First-principles data

At the LDA level, RuCoNi2Si8 (space group P2/m) (-2% biaxial strain in the (001) plane) shows a volume of 12.7 A^3/atom.
According to GGA-PBEsol, Hg1 Mg1 Se1 Te1 (space group R3m) (uniaxial ε_[1-100] = -4.5%, ε⊥ = 0) has a wavenumber of the lowest-lying optical phonon at the Brillouin zone centre (negative if imaginary) of 22.91 cm^-1.